Within RPBE, the (221) surface of VNi12CuZn2 (P4/mmm) is found to have an adsorption energy of N by RPBE of -0.68 eV.
the (100) L21 Fe2TiAl surface was studied in RPBE, where its adsorption energy of N by RPBE equals -1.68 eV.
Within RPBE, the (101) Ca4GeSi surface (P4/mmm) is found to have an adsorption energy of N by RPBE of -0.25 eV.
the (001) LiCu3Si surface (Cmcm) was studied in RPBE, where its adsorption energy of N by RPBE equals 0.49 eV.
Within RPBE, the (101) surface of YNiAl (Pnma) is found to have an adsorption energy of N by RPBE of -1.38 eV.
Within RPBE, the (0001) Mg2Os3Si surface (P63/mmc) (slab: large) is found to have an adsorption energy of N by RPBE of -0.21 eV, an adsorption energy of O by RPBE of -0.83 eV and an adsorption energy of N less that of O by RPBE of 0.62 eV.
Within RPBE, the (100) La2Rh2Al surface (C2/c) is found to have an adsorption energy of N by RPBE of -1.12 eV.
Within RPBE, the (10-10) surface of Zr3Ru4Al12 (P63/mmc) is found to have an adsorption energy of N by RPBE of -2.32 eV.
Within RPBE, the (100) Y32RhBi15Sb16 surface (Pm-3m) is found to have an adsorption energy of N by RPBE of -1.34 eV.
Within RPBE, the (4-3-11) NbAl12 surface (R-3) is found to have an adsorption energy of N by RPBE of -1.25 eV.
Within RPBE, the (0001) Ba4Au2Br surface (R-3m) is found to have an adsorption energy of N by RPBE of 0.07 eV.
Within RPBE, the (010) Ti3O2N2 surface (Cmmm) is found to have an adsorption energy of N by RPBE of 1.45 eV.
TaWB2 (C2/m) was studied in RPBE, where its adsorption energy of N by RPBE equals -1.02 eV.
Within RPBE, the (110) Ba3GaO surface (Pm-3m) is found to have an adsorption energy of N by RPBE of -0.45 eV.
Within RPBE, a (221)-oriented surface of praseodymium tetraboride (PrB4) (P4/mbm) is found to have an adsorption energy of N by RPBE of -1.14 eV.
the (001) La5SiTe4 surface (I4/m) was studied in RPBE, where its adsorption energy of N by RPBE equals -1.09 eV.
Within RPBE, the (10-14) YHfN2 surface (R-3m) is found to have an adsorption energy of N by RPBE of 0.92 eV.
Within RPBE, the (010) Th2Ru2In surface (Cmmm) is found to have an adsorption energy of N by RPBE of -0.30 eV.
Within RPBE, the (110) Li8Ca surface (I4/mmm) is found to have an adsorption energy of N by RPBE of -1.66 eV.
Within RPBE, the (011) surface of La2Pd2Al (Immm) is found to have an adsorption energy of N by RPBE of -1.69 eV.
the (210) TiCoP surface (Pnma) was studied in RPBE, where its adsorption energy of N by RPBE equals -0.31 eV.
the (100) GeSi64 surface (P-43m) was studied in RPBE, where its adsorption energy of N by RPBE equals -0.66 eV.
Within RPBE, the (110) ScNi4Si surface (Cmmm) is found to have an adsorption energy of N by RPBE of -1.15 eV.
the (010) Co9Ge surface (Cmmm) was studied in RPBE, where its adsorption energy of N by RPBE equals -0.63 eV, its adsorption energy of O by RPBE equals -0.22 eV and its adsorption energy of N less that of O by RPBE equals -0.41 eV.
the (110) antiperovskite Sr3PbO surface was studied in RPBE, where its adsorption energy of N by RPBE equals 0.68 eV.
Within RPBE, Tc3Pt (P63/mmc) (slab: large) (remark: −0.42 eV on another face) is found to have an adsorption energy of N by RPBE of -1.14 eV.
the (001) Fe3Rh surface (P4/nmm) (slab: large) was studied in RPBE, where its adsorption energy of N by RPBE equals 0.04 eV, its adsorption energy of O by RPBE equals 0.98 eV and its adsorption energy of N less that of O by RPBE equals -0.94 eV.
the (021) Na2Ba9Sn3O4 surface (Cmmm) was studied in RPBE, where its adsorption energy of N by RPBE equals -0.02 eV.
Within RPBE, Ga4Al12GeAs15 (R3m) (remark: −0.68 eV on another face) is found to have an adsorption energy of N by RPBE of 0.02 eV.
the (11-21) MoNiP surface (P-62m) was studied in RPBE, where its adsorption energy of N by RPBE equals -1.10 eV, its adsorption energy of O by RPBE equals -1.03 eV and its adsorption energy of N less that of O by RPBE equals -0.07 eV.
the (10-12) BaCuP surface (P63/mmc) was studied in RPBE, where its adsorption energy of N by RPBE equals 0.75 eV.
the (0001) Li7CaBi surface (P3m1) was studied in RPBE, where its adsorption energy of N by RPBE equals -2.10 eV.